Compound  Space group  Functional  Hill shear modulus [GPa]  Young's modulus (Voigt–Reuss–Hill average) [GPa]  Maximum phonon frequency at Γ (simulation cell) [cm⁻¹]  Voigt-Reuss-Hill Poisson ratio ν_VRH  Polycrystalline longitudinal elastic wave velocity vl [km s⁻¹]  Polycrystalline transverse sound velocity [km s⁻¹]
orthorhombic Zr8Zn2CdInC4  Imm2  SevenNet-l3i5 (machine-learned potential)  50.86  132.0  577.2  0.298  5.184  2.781